## Sr$_3$Ta$_4$O$_{12}$ (Im-3)
HSE06 results
computed energy gap: 0.00 eV

## Ti$_3$SeBr$_4$Cl$_3$ (P3)
HSE06 results
computed energy gap: 2.24 eV